[PET-OMat-S (machine-learned potential)] Ca-Tl-Sn compound CaTlSn₄ in Immm (remark: doubtful: it relaxed to a cell whose proportions differ from the given one's by over 8%; without LO-TO splitting): ω_max(Γ) = 146 cm^-1
[MACE-MPA-0 (machine-learned potential)] GdNi2P2 in I4/mmm, -1.6% uniaxial strain along [100]: strain energy per atom = 2.601 meV per atom, stress along the uniaxial loading direction (positive for tension) = -3.618 GPa
[optPBE-vdW] U2W in I4/mmm: theoretical band gap = 0.00 eV
[HSE06] cesium rubidium potassium phosphide Cs₄RbKP₂ in P-6m2: ΔEf = -0.17 eV per atom
[PBEsol] ScTaO₄ (scandium orthotantalate) in Cmmm, +2% strain along the [010] axis, no transverse cell relaxation: strain energy per atom = 3.988 meV per atom, stress along the uniaxial loading direction (positive for tension) = 5.633 GPa
[HSE06] lanthanum palladium arsenide La₂PdAs₂ in P6₃/mmc, 1 GPa: theoretical band gap = 0.00 eV
[PBEsol] Mg₂SnO₄ (magnesium orthostannate) in C2/m: CBM effective mass = 0.29 m₀
[PBEsol] nickel zinc oxide Ni₃ZnO₇ in R-3, -1% (0001) biaxial strain: strain energy per atom = 2.260 meV per atom, average in-plane stress (σxx + σyy)/2 (tensile > 0) = -3.463 GPa